Computed values

silver zinc gallium oxide (AgZn₂GaO₄) (space group Aem2) was studied in DFT (PBEsol) (remark: doubtful: it relaxed to a cell whose proportions differ from the given one's by over 8%), where its energy relative to the ordered I-42m structure equals 32.38 meV atom⁻¹. MgAg₂GeTe₄ (space group C2) was studied in PET-OMAD-S (machine-learned potential), where its energy relative to the ordered I-42m structure equals -4.086 meV atom⁻¹.